transition-state theory on optB88-vdW//r²SCAN+rVV10 gives the reaction O-H* + Hf(NEtMe)4 → O-Hf(NEtMe)3* + HNEtMe (Hf(NEtMe)4 = tetrakis(ethylmethylamido)hafnium) on amorphous HfO₂ surface with an OH density of 6.7 nm⁻² (1.19 nm² cell, gas at 10 Pa) (remark: r2SCAN+rVV10 missed its lab check on sticking probabilities; an upper limit; crowded by its periodic images; includes a rearrangement of the surface; one patch of a glass that a learned potential made) a lg(r_net / s⁻¹) per site, competing pathways excluded, T = 150 °C of 4.1, a lg(r_net / s⁻¹) per site, competing pathways excluded, T = 250 °C of 4.1, a lg(r_net / s⁻¹) per site, competing pathways excluded, T = 350 °C of 4.0 and a lg(r_net / s⁻¹) per site, competing pathways excluded, T = 450 °C of 4.0.
rev-vdW-DF2//r²SCAN+rVV10 predicts that the reaction Ru(tmm)(CO)3 → Ru(tmm)(CO)3* (between the inhibitors; Ru(tmm)(CO)3 = tricarbonyl(trimethylenemethane)ruthenium) at a full inhibitor layer of (dimethylamino)dimethyl(octyl)silane (bound by SiMe2(nOct)(NMe2) → SiC12H28N* + ½ H2; 1.9 per nm²) on clean Ru(0001) (1.57 nm² cell) (remark: not checked against measurements) has an adsorbed-product state energy with respect to the isolated reactants of -2.29 eV.
r²SCAN+rVV10 gives MoOCl4 adsorbed on (111)-oriented TiN terminated by a full monolayer of NH instead of the next plane of nitrogen (0.93 nm² cell) (remark: crowded by its periodic images; the adsorbed molecule is an ion) a change in the cell's dipole moment on adsorption (positive if its positive end points outward) of -1.54 e Å, an adsorbate-induced work function shift of 3.00 eV, a vibrational zero-point term in the adsorption energy of 0.00 eV and a harmonic adsorption entropy at 250 °C and 1 bar of -168 J/(mol K).
transition-state theory on rev-vdW-DF2//r²SCAN+rVV10 gives the reaction Y(MeCp)3 → C18H20Y* + H* (by C-H scission; Y(MeCp)3 = tris(methylcyclopentadienyl)yttrium) at a full inhibitor layer of (dimethylamino)trimethylsilane (bound by SiMe3(NMe2) → SiC5H14N* + ½ H2; 2.0 per nm²) on clean W(110) (1.48 nm² cell, gas at 10 Pa) (remark: not checked against measurements; assumes that the H is carried off; the inhibitors move aside, over an unknown barrier; with estimated vibrations) a lg(r_net / s⁻¹) per site, competing pathways excluded, T = 150 °C of -8.7, a lg(r_net / s⁻¹) per site, competing pathways excluded, T = 250 °C of -7.6 and a lg(r_net / s⁻¹) per site, competing pathways excluded, T = 350 °C of -6.8.
transition-state theory on rev-vdW-DF2//r²SCAN+rVV10 gives the reaction N-H* + MoOCl4 → N-MoOCl3* + HCl on NH₂-functionalized α-cristobalite SiO₂(101) (4.9 groups nm⁻²) (1.63 nm² cell, gas at 10 Pa) (remark: this method missed its lab check on sticking probabilities; the adsorbed by-product has given its proton to another atom; the slab has a lower form; the surface is metastable, as it has a lower form) a log10(k_rev/s⁻¹) at 250 °C of 5.0.
r²SCAN+rVV10 predicts that the reaction Ru(tmm)(CO)3 → Ru(tmm)(CO)2* + CO* (Ru(tmm)(CO)3 = tricarbonyl(trimethylenemethane)ruthenium) at a full inhibitor layer of aniline (bound by aniline → C6H6N* + ½ H2; 3.9 per nm²), less one molecule per cell, on clean Cu(100) (1.01 nm² cell) (remark: not checked against measurements; the inhibitors move aside, over an unknown barrier) has an adsorbed-product state energy with respect to the isolated reactants of -0.17 eV.
r²SCAN+rVV10 predicts that the reaction CoCp2 → C10H9Co* + H* (by C-H scission; CoCp2 = bis(cyclopentadienyl)cobalt) at a full inhibitor layer of butanethiol (bound by BuSH → C4H9S* + ½ H2; 6.1 per nm²), less one molecule per cell, on clean Co(0001) (1.47 nm² cell) (remark: an unconfirmed saddle) has a dTS(C–H), reacting atoms of 1.67 Å, a dTS(H–Co), reacting atoms of 1.54 Å and a dTS(C–Co), reacting atoms of 1.89 Å.